DFT results

Calculations on the reaction Ru(C5H5)(CO)2* + H2 → RuH(CO)2* + CpH on amorphous SiO2 with 4.1 OH per nm², carrying the product of O-H* + RuCpEt(CO)2 → O-Ru(C5H5)(CO)2* + C2H6 (1.45 nm² surface unit cell) with r2SCAN+rVV10 (remark: not checked against measurements; one patch of a glass that a learned potential made; the precursor's own reaction is doubtful; the slab has a lower form) yield an E_a from the adsorbed state of 1.91 eV, a TS energy relative to separated reactants of 1.81 eV and an overall energy change of reaction from isolated reactants to isolated products of 1.30 eV.